α-aluminum oxide in R-3c, Pd dopant on an Al site, charge +1, atom: Al with 6 O at 1.82 to 2.04 Å, 2.7 Å from the defect
functional: DFT-r2SCAN
Al Bader charge q (ground state): 2.51 e
change in Al Bader charge relative to the perfect crystal: 0.00 e